1. O vacancy with added 2 F near the interface of SiO2 on the polar faces of 4H-SiC (model 3), in a-SiO2 0.8 Å from interface 1, the Si-face 4H-SiC(0001)/a-SiO2 interface: DFT-HSE06 (remark: one site in one model; shallow levels aren't counted) energetically favored charge state across the whole 4H-SiC bandgap 0.00 e